DFT results

formula & system & method & remark & mean formation energy per adsorbate (13.9 per nm², against Cl2(g)) [eV] \\
\hline
overlayer of Cl atoms on the mixed Ni/Si termination of NiSi(010) (axes chosen so that b < a < c) & supercell area of 1.16 nm² & RPBE//rev-vdW-DF2 & not checked against measurements; at best metastable in rev-vdW-DF2 & -0.51 \\